[revPBE] L12 Ni3Pt in Pm-3m, #221: magnetic moment = 0.64 μB/atom [measured: saturation moment per atom 0.38 μB (Cu3Au type (L1_2), ordered, annealed, ordered; extrapolated to 0 K)]
[PET-OMat-S+D3(BJ) (machine-learned potential)] WMo3S8 in P-6m2, #187, +2% isotropic strain within the (0001) plane: energy relative to the unstrained cell = 11.22 meV/atom, mean in-plane stress, positive in tension = 5.028 GPa